Computed values

In/Ta-substituted CaTiO3 in the perovskite structure (1 Ti-site In and 1 Ti-site Ta per 8 f.u.) (lowest-energy configuration found, zero stress, space group P1) was studied in r²SCAN+rVV10 (remark: not checked against measurements), where its mean indium–ligand distance equals 2.110 Å, its minimum In bond distance d_min equals 2.104 Å, its ECoN(In) equals 6, its greatest distance of any In atom from its ideal site equals 0.01 Å and its greatest distance of any O atom from its ideal site equals 0.62 Å.